First-principles data

Compound; Symmetry; Theory; r2SCAN high-frequency relative permittivity
SrAg2SiS4; I222; r2SCAN; 5.73
AlSiCN; P3m1; r2SCAN; 5.36